Calculations on the reaction N-H* + Ru(EtCp)2 → N-Ru(EtCp)* + EtCpH (Ru(EtCp)2 = bis(ethylcyclopentadienyl)ruthenium) at a full inhibitor layer of butylamine (bound by BuNH2 → C4H11N*; 1.7 per nm²), less one molecule per cell, on a-Si3N4 with 4.3 NH2/nm² and 4.3 NH/nm² (lateral cell area: 1.16 nm²) with HSE06-D3(BJ)//r2SCAN+rVV10 (remark: not checked against measurements; an unconfirmed saddle; its edge-sharing tetrahedra may be unusually reactive; one patch of a glass that a learned potential made; the slab has a lower form) yield a transition-state energy relative to the separated reactants of 1.75 eV, an activation energy from the adsorbed state of 2.87 eV and a transition-state energy difference between the inhibited and uninhibited surfaces (inhibited − uninhibited, each at its best site) of 0.07 eV.

With transition-state theory on ωB97M-V//r2SCAN+rVV10, we obtain for Si2Cl6 adsorbed on SiOCH model surface of methylated a-SiO2 (2.8 Si-CH3/nm², 1.4 OH/nm²) (A = 1.45 nm², P = 10 Pa) (remark: not checked against measurements; one patch of a glass that a learned potential made; the slab may have a lower form) a log10 of the equilibrium fractional coverage of the molecular (non-dissociated) precursor state at 250 °C, ignoring its reactions of -8.0.

Calculations on the reaction Ru(acac)2(CO)2* + H* → Ru(acac)(CO)2* + Hacac* on Al-terminated RuAl(100) (Hacac: acetylacetone (enol), acac: acetylacetonate) with r2SCAN+rVV10//rev-vdW-DF2 (remark: the same calculation in rev-vdW-DF2 missed its lab check; the barrier may be too low, as DFT didn't follow the whole path; the barrier may be far too high, as the path may not begin at the reactant's lowest pose; only an estimate, as no saddle converged) yield an activation barrier from reactants adsorbed at infinite separation of 1.12 eV.

Calculations on (2,4-dimethylpentadienyl)(ethylcyclopentadienyl)ruthenium adsorbed on hydroxylated anatase TiO2(001), with 4.7 terminal OH per nm² (molecular adsorption, coverage 0.78 nm⁻²) with ωB97M-V//r2SCAN+rVV10 (remark: not checked against measurements; the real surface's reconstruction is left out) yield an adsorption energy, negative when adsorption is favourable of -1.15 eV.

With PBEsol on r2SCAN geometries, we obtain for molybdenum in place of an ruthenium atom in amorphous Ru50Zr50 (sample mean, one value per site) (remark: not checked against measurements; a learned potential made the glass) a substitution energy relative to bulk Mo and bulk Ru of 1.18 eV.

Calculations on the reaction Mo(C6H6)2 → C12H11Mo* + H* (by C-H scission) on bare Pt(111) (1.07 nm² cell, gas at 10 Pa) with transition-state theory on optB88-vdW//r2SCAN+rVV10 (remark: r2SCAN+rVV10 missed its lab check on sticking probabilities; crowded by its periodic images; its electronic state is in doubt; the adsorbed molecule has a nearly broken bond) yield an Arrhenius activation energy at 250 °C, relative to the adsorbed state of 1.30 eV and a log10(k/s⁻¹) from the adsorbed state at 250 °C of 1.4.

Calculations on a Ti dopant on an In site (TiIn) in indium arsenide (+1 charge state, excluding phonon scattering by free carriers) with HSE06 (partly with r2SCAN force constants) + T-matrix and Boltzmann transport (remark: the same calculation in r2SCAN missed its lab check on dopants that give free carriers; the defect's scattering is probably a little low) yield a phononic thermal conductivity at room temperature with 1 × 10¹⁷ defects per cubic centimeter of 27.2 W/m-K, a lattice thermal conductivity at room temperature for a defect concentration of 1 × 10¹⁸ cm⁻³ of 27.0 W/m-K, a phonon thermal conductivity at room temperature and a defect density of 1 × 10¹⁹ cm⁻³ of 25.3 W/m-K, a lattice heat conductivity for 1 × 10²⁰ defects per cubic centimetre at room temperature of 17.3 W/m-K and a κ_ph (T = 300 K, n_def = 1 × 10²¹ cm⁻³) of 7.57 W/m-K.

Calculations on ion-pair production in the gas phase (e + InHI2 → InI2⁺ + H⁻ + e) with r2SCAN-D4//ωB97X-D3(BJ) (remark: not checked against measurements) yield a thermochemical onset at 0 K of 9.38 eV.

With DD-PBE0 on HSE06 geometries, we obtain for a vacancy–Li defect pair (v_{Si}–Li_{i}) in silicon (charge +1, spin 1, about Cs symmetry, nucleus: Si with 4 Si at 2.35 to 2.36 Å, 3.65 Å from the atom with the most spin, mean of 2 alike) a Voronoi atomic spin population ρ of 0.032 electrons.

With r2SCAN, we obtain for H-free amorphous silicon oxycarbide (9% C) with one extra Mo atom (q = +1, cell-to-cell mean) (remark: the glass is a bond-switching model) a Bader charge of Mo at the highest-energy point of the migration path of 1.05 e, a total magnetic moment at the transition state of migration of 3 Bohr magnetons, a distance between Mo and the closest neighboring atom in the activated state of migration of 2.10 Å and a transition-state strain energy of the glass matrix for migration of 2.21 eV.

With CCSD(T)//PBE0-D3(BJ), we obtain for the gas-phase reaction SiH2Cl2 → SiHCl2 + H (remark: not checked against measurements) a 298 K enthalpy of reaction of 385.7 kJ mol⁻¹.

Calculations on random vacancies on the Al sublattice of scandium trialuminide (space group Pm-3m) (4% of Al sites, equivalent to 2.9 per 100 total lattice sites) with PBEsol yield a smallest nearest-neighbour separation between scandium atoms of 3.92 Å, a minimum Sc–Al nearest-neighbor distance of 2.81 Å and a smallest nearest-neighbour separation between aluminum atoms of 2.80 Å.

Calculations on PtPb (space group P6_3/mmc) with r2SCAN with spin–orbit coupling + Boltzmann transport (remark: the same calculation in r2SCAN missed its lab check) yield an EMFP at 295 K, ∥ a (ρλ product / phonon-limited resistivity) of 5.21 nm, a c-axis electron mean free path at 295 K, ρλ/ρ_ph of 4.77 nm, a current-weighted electron MFP along a at 295 K of 5.71 nm and a current-weighted electron mean free path along the c axis at 295 K of 5.78 nm.

Calculations on the Ru(0001)/w-AlN(0001)/Ru(0001) junction in short circuit (10 cation planes thick, hcp Ru strained to fit the film, abrupt single-domain model) with TASK on r2SCAN+rVV10 geometries (remark: not checked against measurements; sensitive to the k-mesh) yield an internal electric field along the film normal (positive along the polarization) of 0.7 MV/cm.

With HISS, we obtain for a missing Al atom (VAl) in aluminum nitride (spin magnetic moments of 2 and 1 μB in charge states -1 and -2, respectively) (remark: such values missed their lab check) a vertical emission energy for recombination of a conduction band electron with the defect in charge state -1 of 2.81 eV, a vertical photoionisation energy for electron release from charge state -2 of 4.59 eV, an E_em for hole capture at q = -2 (vertical, if radiative) of 2.03 eV and a vertical photoionisation energy for hole release from charge state -1 of 3.81 eV.

With HSE06 on r2SCAN geometries, we obtain for an O atom (bonded to 2 In and 2 Zn; 3.53 Å from the defect) at an O vacancy holding one H (charge -1; as H on metal; the missing O was bonded to 1 In, 1 Ga and 2 Zn; nearest metals Zn at 2.0 Å, Ga at 2.0 Å, In at 2.1 Å, Zn at 2.3 Å and Zn at 3.4 Å) in non-crystalline In–Ga–Zn oxide with [In]:[Ga]:[Zn] = 1:1:2 (remark: such values missed their lab check; a learned potential made the glass; it may ionize in a larger cell; metals trap two of the electrons, and in HSE06 such forms are almost never as stable as charge +1) an electric quadrupole coupling constant C_Q of the O-17 nucleus of 3.95 MHz.